We ran HISS on tetragonal MnGaGe [P4/nmm] and found that its average DOS within approximately ±0.4 eV of the Fermi level is 0.250 states/eV per atom, its near-E<sub>F</sub> spin polarization is 3.84 % and its largest atomic spin magnetic moment is 4.312 μB. Experimentally, it has an ordered moment of 1.66 μB (Cu2Sb type, for Mn, M(I) site).

We ran DFT (LDA) on the (110) surface of Ti8C3N2 [C2/m] (15.4 Å film) and found that its electron work function is 3.20 eV.